Cd4PbS3Se2 (Imm2) was studied in PET-OMat-S+D3(BJ) (machine-learned potential), where its Voigt–Reuss–Hill shear modulus equals 7.86 GPa, its VRH Young's modulus equals 22.23 GPa, its Poisson's ratio (Voigt–Reuss–Hill average) equals 0.414, its longitudinal wave speed cL in a polycrystal equals 3.180 km/s, its transverse elastic wave velocity in the polycrystal equals 1.217 km/s and its elastic-constant Debye temperature TD equals 134.5 K.

Within DFT-PBEsol, Cd5S4Se (R3m) (remark: doubtful) is found to have a mean electronic dielectric constant ε∞ of 6.803 and a long-wavelength index of refraction (isotropic average) of 2.608.

Zr3Pt2NiGa3 (P-62m) was studied in DFT-PBEsol, where its bulk elastic modulus equals 167 GPa.

Ti6WO12 (R-3) was studied in DFT-PBEsol, where its ΔEf equals -2.79 eV/atom.

Within DFT-PBEsol, HfPtPdAg (I-4m2) is found to have a ΔEf of -0.71 eV/atom.

Within B1WC, SrThBr6 (R-3) (+2% biaxial strain in the (0001) plane) is found to have a theoretical minimum direct band gap of 5.544 eV.

Within r²SCAN+rVV10, MgCdHgSe3 (Imm2) (remark: doubtful: it includes the strain energy of another functional's geometry) is found to have a ΔEf of -0.79 eV/atom.

CaSnSeO6 (P312) was studied in DFT (LDA), where its ΔEf equals -1.87 eV/atom.

GeSi3 (I-42d) (-1.5% uniaxial strain along [100]) was studied in MACE-MPA-0 (machine-learned potential), where its lowest zone-center optical phonon frequency (negative if imaginary) equals 123.7 cm^-1.

Within GW (G0W0@LDA), HfO2 (hafnium oxide) (Pmn2_1) (+3.38% shear strain between [100] and [010]) is found to have a theoretical electronic band gap of 5.60 eV. In experiments on HfO2 (phase not stated), the band gap is 6.0 eV (gate oxide).

W2MoSi6 (Fmmm) was studied in r²SCAN+SOC, where its average DOS within approximately ±0.2 eV of the Fermi level equals 0.067 states/eV per atom.

Sc2ZnO4 (R3m) was studied in r²SCAN-L, where its theoretical electronic band gap equals 2.93 eV.

Ga6AlSb7 (R3m) was studied in DFT-r2SCAN, where its ΔEf equals -0.24 eV/atom.

Within DFT-PBEsol, RbMgAgTe2 (I-4m2) is found to have a theoretical minimum direct band gap of 1.506 eV.

α-carbon tetrafluoride (at 4 GPa) was studied in DD-r²SCANH, where its theoretical electronic band gap equals 17.43 eV.

BaCu2BP (I4mm) (on the lattice of BaIr2BP) was studied in DFT-r2SCAN, where its mean distance to the closest neighbouring atom equals 2.400 Å and its average of the 4 shortest interatomic distances from the Cu site equals 2.228 Å.

Within DFT-HSE06, Y2Se3 (P21/m) (on the lattice of Bi2Se3) is found to have a theoretical electronic band gap of 2.33 eV.

Within DFT-HSE06, BaRh2GeAs (I4mm) (remark: without LO-TO splitting) is found to have a top zone-centre optical mode of 269 cm^-1.

half-Heusler TaPtGa was studied in PET-OMat-S (machine-learned potential), where its lowest zone-center optical phonon frequency (negative if imaginary) equals 170.6 cm^-1.

VTi3C2N2 (P4/mmm) was studied in DFT-PBEsol, where its stiffness matrix element C33 equals 597.7 GPa, its stiffness matrix element C44 equals 189.8 GPa, its Poisson's ratio (Voigt–Reuss–Hill average) equals 0.211, its longitudinal wave speed cL in a polycrystal equals 10.29 km/s, its transverse elastic wave velocity in the polycrystal equals 6.221 km/s and its elastic-constant Debye temperature TD equals 973.8 K.

Within PET-OMat-S+D3(BJ) (machine-learned potential), Sn2PtS3Se3 (P3m1) (+1.2% uniaxial strain along [0001]) is found to have a strain energy per atom of 0.298 meV atom⁻¹ and a uniaxial tensile stress (negative in compression) of 0.353 GPa.

Within DFT (LDA), ZrS (zirconium monosulfide) (P4/nmm) (+2% biaxial strain in the (001) plane, other dimensions held) is found to have a strain energy per atom of 15.18 meV atom⁻¹ and an average in-plane stress (tensile positive) of 6.840 GPa.

Within DFT-r2SCAN, Ti2CuGe (P4/mmm) (-1% biaxial strain in the (001) plane) is found to have a lowest zone-center optical phonon frequency (negative if imaginary) of 126.6 cm^-1.

Within N12, In3Al3P2Sb4 (P3m1) is found to have a ΔEf of -0.05 eV/atom.

HfNbInAl (P4mm) was studied in DFT-PBEsol (remark: doubtful), where its c-axis Drude plasma frequency equals 3.723 eV and its ρ × λ parallel to the c axis equals 23.35 10⁻¹⁶ Ω m².

SiGe3N4O2 (P1) was studied in r²SCAN+D3(BJ)-ATM, where its hole eff. mass (directional harmonic avg.) equals 1.645 m₀, its maximum zone-centre vibrational frequency of the computational cell equals 964.1 cm^-1 and its ΔH_mix relative to Ge2N2O (Cc) and Si2N2O (Cc) equals -4.273 meV atom⁻¹.

Within HSE03, SrNi (P6_3/mmc) is found to have a theoretical electronic band gap of 0.00 eV.

Within PBEsol+SOC, VSb4 (C2/c) is found to have a magnetic moment per atom of 0.14 μB per atom.

Within DFT-PBEsol, In2Ga2PSb3 (Cm) (at 4.5 GPa) is found to have a theoretical electronic band gap of 0.33 eV.

BaSrW2O8 (I-4) was studied in DFT-PBEsol, where its bulk elastic modulus equals 66 GPa.

CaHgO2 (P6_3/mmc) was studied in DFT-HSE06, where its bulk elastic modulus equals 72 GPa.

Within DFT-PBEsol, SrCu2SiSe4 (I-42m) is found to have a mean atomic volume of 22.2 Å^3/atom.